Sulfur-site fluorine (FS) (site 1 of 2) in orthorhombic Sr$_2$BaS$_3$ (Immm, No. 71) (1/15 substitution) was studied in r²SCAN, where its lattice constant a equals 4.338 Å, its lattice constant b equals 6.103 Å, its lattice constant c equals 13.12 Å, its mean distance from the doped site to its 6 nearest neighbours equals 3.112 Å and its change in volume per atom equals -1.821 %.
Within GGA-PBEsol, tetragonal Pd$_4$Cr (I4/m, No. 87) (remark: not the ground state) is found to have a transverse speed of sound in a polycrystal of 2.385 km/s and an elastic Debye temperature of 328.9 K.
A (001) surface slab of FeF$_2$ (~10 Å thick) was studied in HSE12s (remark: not the ground state), where its largest spin moment on one atom equals 3.630 μB.
The (10$\bar{1}$0) surface of trigonal Zn$_2$CdS$_3$ (P31m, No. 157) (17.5 Å thick) was studied in GGA-PBEsol, where its electron affinity equals 4.01 eV.